optB88-vdW run on HfNi6Sb [P4/mmm] finished: electronic density of states near the Fermi level (within about 0.2 eV) = 0.519 states/eV per atom
GGA-PBEsol run on CdAlSiN3 [P2_1], -1.5% biaxial strain in the (100) plane finished: frequency of the lowest Γ-point optical mode (negative values denote imaginary frequencies) = 112.8 cm^-1
GGA-PBEsol run on LaLiAuAg [R3m] finished: frequency of the lowest Γ-point optical mode (negative values denote imaginary frequencies) = 60.48 cm^-1, ab-plane electron-phonon resistivity at 300 K = 127.3 μΩ cm, phonon-induced electrical resistivity in the c direction at 300 K = 212.2 μΩ cm, λ_e-ph = 1.030, electron mean free path λ (300 K) = 1.531 nm
GGA-PBEsol run on BaCaNb2B8 [Immm] finished: bulk modulus B_0 = 175 GPa
rev-vdW-DF2 run on AlBN2 [Pm], +2% uniaxial strain along [100] finished: frequency of the lowest Γ-point optical mode (negative values denote imaginary frequencies) = 279.6 cm^-1
MACE-MPA-0+D3(BJ) (machine-learned potential) run on CsRbCdBe2O4 [Cm] finished: formation energy from the elements = -1.9 eV atom⁻¹
r²SCAN run on alpha-tin monosulfide finished: longest center-to-vertex distance in the S coordination polyhedron = 2.643 Å
MACE-MPA-0 (machine-learned potential) run on Sr2NiO2F2 [I4/mmm] finished: Hill-averaged shear modulus G_H = 41.55 GPa, VRH-averaged elastic modulus E = 103.8 GPa, elastic tensor component C11 = 128.9 GPa, elastic tensor component C12 = 69.44 GPa, elastic tensor component C13 = 32.95 GPa, elastic tensor component C33 = 103.9 GPa
GGA-PBEsol run on Sr2Au3Si [R-3m] finished: frequency of the lowest Γ-point optical mode (negative values denote imaginary frequencies) = 39.49 cm^-1
r²SCAN run on CaIrCuZn [R3m] finished: elastic Debye temperature θ_D = 249.0 K
HSE06 run on inverse perovskite Ca3SnO, +1.5% biaxial strain in the (111) plane (remark: without LO-TO splitting) finished: ω_max(Γ) = 282 cm^-1
HSE06+D3(BJ) run on BiSb3S4Te2 [Cm] (remark: doubtful: the cell and its end members may not have kept one structure) finished: energy of mixing ΔE_mix (reference states: Bi2S2Te and Sb2S2Te, both in space group R3m) = -10.20 meV per atom
r²SCAN run on zinc hexafluorotitanate [Fm-3m], -1.5% biaxial strain in the (001) plane finished: E_strain = 5.019 meV per atom, avg. in-plane stress (+ = tension) = -3.847 GPa
LDA run on Cu2Al2S3Te [C2] finished: hole effective mass (harmonic mean over directions) = 0.421 m0, Hill-averaged shear modulus G_H = 32.73 GPa, VRH-averaged elastic modulus E = 87.18 GPa, Voigt-Reuss-Hill Poisson ratio ν_VRH = 0.332, longitudinal wave speed c_L in a polycrystal = 5.506 km s⁻¹
LDA run on Ga3Al2PSb4 [R3m] finished: average volume per atom = 26 A^3/atom
HSE06 run on MgCdZn3Te5 [R3m] finished: computed E_g (direct) = 1.881 eV
rSCAN run on Ga3AlPBi3 [Amm2] (remark: doubtful: it includes the strain energy of another functional's geometry) finished: formation energy from the elements = 0.0 eV atom⁻¹
SevenNet-0 (machine-learned potential) run on RhCu2Ga [P4/mmm], +2% uniaxial strain along [110] finished: average volume per atom = 13 A^3/atom
GGA-PBEsol run on Cd2SrWO6 [C2/m] (remark: without LO-TO splitting) finished: ω_max(Γ) = 792 cm^-1
HSE06 run on Na2InGaSe4 [I-4], at 0.5 GPa finished: computed E_g (direct) = 2.616 eV
LDA run on HfZr2NbN4 [Pmm2] finished: formation energy from the elements = -2.0 eV atom⁻¹
HISS+SOC run on CdSnS2 [P4/mmm] finished: computed bandgap = 0.0 eV
GGA-PBEsol run on MnGaAl2 [I4/mmm] finished: formation energy from the elements = -0.2 eV atom⁻¹
HSE06 run on La2PdZn [Amm2] finished: electronic density of states near the Fermi level (within about 0.2 eV) = 0.888 states/eV per atom, average Fermi velocity = 2.694 10⁵ m/s
r²SCAN-L run on MgTi2C [R3m] (remark: doubtful: it includes the strain energy of another functional's geometry) finished: formation energy from the elements = -0.5 eV atom⁻¹
HSE06 run on Cu2CdSnS2Te2 [C2] finished: computed bandgap = 1.0 eV
r²SCAN+D3(BJ)-ATM run on AgCd2GaS4 [I-42m] finished: hole effective mass (harmonic mean over directions) = 0.549 m0
AFQMC run on CdMgSSe [Pmm2] finished: E_coh = 3.245 eV atom⁻¹
LDA run on NbSiAs [P4/nmm], -3% biaxial strain in the (110) plane, other dimensions held finished: electronic density of states near the Fermi level (within about 0.2 eV) = 0.190 states/eV per atom
r²SCAN run on LiNbO3-type MgTiO3 [R3c], +2% biaxial strain in the (10-10) plane, other dimensions held finished: computed E_g (direct) = 4.026 eV [measured: unstrained MgTiO3 (R-3): band gap = 3.7 eV (298 K)]
PET-MAD-S 1.6 (machine-learned potential) run on V4SiSnC2 [P-6m2] finished: average volume per atom = 12 A^3/atom
GGA-PBEsol run on CrAu4 [C2/m], +4.5% biaxial strain in the (001) plane finished: average volume per atom = 17 A^3/atom